Calculated properties

AlHfNiPd(10$\bar{1}$0) surface (P$\bar{3}$m1, No. 164), film thickness 10.8 Å
functional: r2SCAN+rVV10
surface energy σ: 2.69 J m⁻²

FeMnSnTa(110) surface (F$\bar{4}$3m, No. 216), film thickness 10.7 Å
functional: r²SCAN
surface energy σ: 1.30 J m⁻²

Ni$_3$P(001) surface (Cmcm, No. 63), film thickness 13.1 Å
functional: PET-OMat-S (machine-learned potential)
surface energy σ: 1.94 J m⁻²

Ruddlesden-Popper Sr3Fe2O6 (I4/mmm), (101) surface, 11.2 Å film
functional: rigid-ion Morse (force field)
remark: not the ground state
surface energy σ: 1.13 J m⁻²

InNb$_3$(110) surface (P4/mmm, No. 123), film thickness 4.8 Å
functional: r²SCAN
surface energy σ: 1.79 J m⁻²

As$_2$BaCaCd(110) surface (Cmc2$_1$, No. 36), film thickness 8.6 Å
functional: BLYP
remark: doubtful: it includes the strain energy of another functional's geometry
surface energy σ: 0.59 J m⁻²

Ga$_2$MnO$_4$(110) surface (C2/m, No. 12), film thickness 8.6 Å
functional: r²SCAN
remark: not the ground state
surface energy σ: 1.04 J m⁻²

AgSr$_4$(101) surface (I4/m, No. 87), film thickness 11.2 Å
functional: PBEsol
surface energy σ: 0.53 J m⁻²